crystal & space group & method & width of the photon-energy range with hyperbolic dispersion [eV] & mean ε2 over 800–2500 nm (interband only, no Drude term) \\
\hline
tetragonal Sr4YTe5 & I4/m & r2SCAN+rVV10 & 0.00 & 1.1 \\
orthorhombic La4Ni3Pt & Pmm2 & DFT-r2SCAN & 0.00 & 25 \\